Computed values

With HSE06 hybrid DFT, we obtain for CdZn4Se4Te in Imm2 (at 0.5 GPa) a volume of 25 Å³/atom.
With r2SCAN meta-GGA, we obtain for monoclinic Br$_2$Ca$_4$NP in P2/m, No. 10 a static dielectric constant of 17.
With optB88-vdW, we obtain for CsKLuInCl6 in R3 (remark: doubtful) a hole mass (harmonic mean over directions) of 1.067 m_e.
Calculations on Cd3ZnTe4 in Pm with Stillinger-Weber (force field) yield a bulk modulus of 45 GPa.